Computed values

B2 ruthenium aluminide [#221], In_{Al} by PBEsol (remark: not checked against measurements) -> one third of the trace of the isotropic elastic dipole tensor, Tr(P)/3 (positive if the defect expands the lattice) 9.0 eV
diamond cubic Si [Fd-3m], interstitial Re, in its lowest form at each charge by DD-r2SCAN -> isotropic elastic dipole in charge state +1 with the Fermi level at the VBM (positive for lattice expansion) 1.2 eV
L12 scandium trialuminide, Cd_{Sc} by r2SCAN (remark: not checked against measurements) -> one third of the trace of the isotropic elastic dipole tensor, Tr(P)/3 (positive if the defect expands the lattice) 3.2 eV
rock-salt TiN [Fm-3m], Ta on Ti's site by r2SCAN (remark: not checked against measurements) -> one third of the trace of the isotropic elastic dipole tensor, Tr(P)/3 (positive if the defect expands the lattice) 5.1 eV
Ag [Fm-3m], Sc on Ag's site by r2SCAN (remark: the same calculation in PBEsol missed its lab check) -> one third of the trace of the isotropic elastic dipole tensor, Tr(P)/3 (positive if the defect expands the lattice) 2.1 eV
3C-silicon carbide [#216], Cl_{C}, ground-state configuration in each charge state by DD-r2SCAN (remark: not checked against measurements) -> isotropic elastic dipole in charge state +1 with the Fermi level at the VBM (positive for lattice expansion) 15.9 eV
rock salt titanium carbide [#225], N_{C} by PBEsol (remark: not checked against measurements) -> one third of the trace of the isotropic elastic dipole tensor, Tr(P)/3 (positive if the defect expands the lattice) -2.1 eV
B2 NiAl [Pm-3m], Zr on Al's site by PBEsol (remark: not checked against measurements) -> one third of the trace of the isotropic elastic dipole tensor, Tr(P)/3 (positive if the defect expands the lattice) 10.5 eV
Ni (nickel) [#225], Si_{Ni} by RPBE (remark: this method missed its lab check) -> one third of the trace of the isotropic elastic dipole tensor, Tr(P)/3 (positive if the defect expands the lattice) -0.9 eV
Mo [Im-3m], Ge on Mo's site by PBEsol (remark: this method missed its lab check) -> one third of the trace of the isotropic elastic dipole tensor, Tr(P)/3 (positive if the defect expands the lattice) -2.7 eV
Pt [Fm-3m], Zr on Pt's site by RPBE (remark: the same calculation in PBEsol missed its lab check) -> one third of the trace of the isotropic elastic dipole tensor, Tr(P)/3 (positive if the defect expands the lattice) 6.2 eV
rock salt zirconium nitride, Ga_{Zr} by RPBE (remark: not checked against measurements) -> one third of the trace of the isotropic elastic dipole tensor, Tr(P)/3 (positive if the defect expands the lattice) -3.1 eV
α-tungsten, Fe_{W} by r2SCAN (remark: the same calculation in PBEsol missed its lab check) -> one third of the trace of the isotropic elastic dipole tensor, Tr(P)/3 (positive if the defect expands the lattice) -6.0 eV
fcc copper, Mg_{Cu} by PBEsol (remark: this method missed its lab check) -> one third of the trace of the isotropic elastic dipole tensor, Tr(P)/3 (positive if the defect expands the lattice) 5.6 eV
rock salt magnesium oxide, S_{O}, ground-state configuration in each charge state by HSE06 (remark: not checked against measurements) -> one third of the trace of the isotropic elastic dipole tensor, Tr(P)/3, in the 0 charge state (positive if the defect expands the lattice) 17.5 eV
C [Fd-3m], Rh on C's site, in its lowest form at each charge by HSE06 -> isotropic elastic dipole in charge state +1 with the Fermi level at the VBM (positive for lattice expansion) 33.5 eV
zinc-blende InP [F-43m], As on In's site, in its lowest form at each charge by DD-r2SCAN -> isotropic elastic dipole in charge state +1 with the Fermi level at the VBM (positive for lattice expansion) -1.2 eV
zinc blende ZnS [#216], Ge_{Zn}, ground-state configuration in each charge state by DD-r2SCAN (remark: not checked against measurements) -> isotropic elastic dipole in charge state +2 with the Fermi level at the VBM (positive for lattice expansion) 5.0 eV
Rh (rhodium metal) [#225], Ta_{Rh} by r2SCAN (remark: the same calculation in PBEsol missed its lab check) -> one third of the trace of the isotropic elastic dipole tensor, Tr(P)/3 (positive if the defect expands the lattice) 6.3 eV
Au [Fm-3m], Ga on Au's site by RPBE (remark: the same calculation in PBEsol missed its lab check) -> one third of the trace of the isotropic elastic dipole tensor, Tr(P)/3 (positive if the defect expands the lattice) -0.9 eV
diamond-cubic Ge [Fd-3m], interstitial Mn, in its lowest form at each charge by HSE06 -> isotropic elastic dipole in charge state +2 with the Fermi level at the VBM (positive for lattice expansion) 7.6 eV
bcc Fe [Im-3m], Co on Fe's site by RPBE (remark: this method missed its lab check) -> one third of the trace of the isotropic elastic dipole tensor, Tr(P)/3 (positive if the defect expands the lattice) 1.5 eV
cubic gallium arsenide, P_{Ga}, ground-state configuration in each charge state by DD-r2SCAN -> isotropic elastic dipole in charge state +2 with the Fermi level at the VBM (positive for lattice expansion) 0.5 eV
Al [Fm-3m], Cd on Al's site by r2SCAN (remark: the same calculation in PBEsol missed its lab check) -> one third of the trace of the isotropic elastic dipole tensor, Tr(P)/3 (positive if the defect expands the lattice) 4.0 eV
zinc-blende GaP [F-43m], Zn on Ga's site, in its lowest form at each charge by DD-r2SCAN (remark: not checked against measurements) -> isotropic elastic dipole in charge state -1 with the Fermi level at the VBM (positive for lattice expansion) -0.4 eV
cubic calcium fluoride, Na_{Ca}, ground-state configuration in each charge state by r2SCAN (remark: not checked against measurements) -> isotropic elastic dipole in charge state -1 with the Fermi level at the VBM (positive for lattice expansion) 2.0 eV
fluorite-type cobalt disilicide, Ru_{Co} by PBEsol (remark: not checked against measurements) -> one third of the trace of the isotropic elastic dipole tensor, Tr(P)/3 (positive if the defect expands the lattice) 8.5 eV